First-principles data

We ran r²SCAN on Sc4In5Ga2 [P2/m] and found that its mean Bader charge on scandium atoms is 1.37 e, its mean Bader charge on indium atoms is -0.67 e and its mean Bader charge on gallium atoms is -1.06 e. When C6H9NO6 [Cc] is calculated with r²SCAN+rVV10, the bulk modulus divided by modulus of rigidity is 2.66, the v_l is 4.39 km/s, the transverse wave speed c_T is 2.20 km/s, the v_m is 2.46 km/s, the Debye temperature θ_D is 363 K and the κ_L,min is 1.2 W/m·K. When C8H36N4O16P4 [P-1] is calculated with r²SCAN+rVV10, the mean C Bader volume is 8.7 Å³, the mean H Bader volume is 3.7 Å³, the mean P Bader volume is 3.4 Å³, the mean O Bader volume is 17.9 Å³ and the mean N Bader volume is 11.5 Å³. We ran r²SCAN on Ba8SrCa2 [C2/m] and found that its d(log moment)/d(log volume) is 0.00 and its bulk modulus −V(∂P/∂V) is 9.6 GPa. When La2YZrP4 [P2/m] is calculated with r²SCAN, the distance between the nearest zirconium and phosphorus atoms is 2.74 Å, the distance between the nearest yttrium and phosphorus atoms is 2.82 Å and the distance between the nearest lanthanum and phosphorus atoms is 2.93 Å. We ran r²SCAN on MgZr6Sb2 [P-62m] and found that its unscreened Drude plasma frequency ħω_p is 2.49 eV, its unscreened plasma energy (minimum over polarisation directions) is 1.88 eV, its energy of the lowest plasmon mode is 16.09 eV, its solar absorptance α_s (opaque) is 46 %, its VLT (10 nm film) is 26 % and its hyperbolic bandwidth is 0.00 eV. We ran r²SCAN on Y3Ga5SnO14 [P321] and found that its electron mass m* in the basal (ab) plane is 0.40 m_e and its effective electron mass in the c direction is 0.39 m_e. When MgAu2Ge [P21/m] is calculated with r²SCAN, the ε_2 at 0.5 eV excluding the intraband (Drude) term is 57, the ε_2 at 0.75 eV excluding the intraband (Drude) term is 56, the ε_2 at 1 eV excluding the intraband (Drude) term is 50, the ε_2 at 1.25 eV excluding the intraband (Drude) term is 30, the ε_2 at 1.5 eV excluding the intraband (Drude) term is 29 and the ε_2 at 2 eV excluding the intraband (Drude) term is 29. We ran HSE06 on Na2RaPb4 [I4/mmm] and found that its calculated band gap E_g is 0.0 eV. When PdCu5Zn2 [Pbam] is calculated with r²SCAN, the ρλ figure of merit along the worst transport axis is 11.4 ×10⁻¹⁶ Ω m². We ran r²SCAN on Sc2RuBi [P4/mmm] and found that its Sc-3d N(E_F) per eV per Sc atom is 0.28, its Ru-4d N(E_F) per eV per Ru atom is 0.099, its Bi-6s N(E_F) per eV per Bi atom is 0.043 and its Bi-6p N(E_F) per eV per Bi atom is 0.27. When Y3HgCd3Ga2 [P-62m] is calculated with r²SCAN, the V/N is 23 Å3/atom.